DFT results

When one CH4 molecule in amorphous GeSe2 is calculated with r²SCAN+rVV10 (remark: not checked against measurements; a learned potential made the glass; in some cells the gas only turns or shifts at the saddle, or the barrier is only a lower bound for its path, or a lower path may be missing, or counted from a lower form of the glass), the median percolation barrier for diffusion through 5 glass cells, each measured from its deepest site is 1.07 eV and the ZPVE-corrected diffusion energy barrier (top of the easiest percolation path through the glass, lowest-energy site taken as zero, median over 5 cells) is 1.09 eV.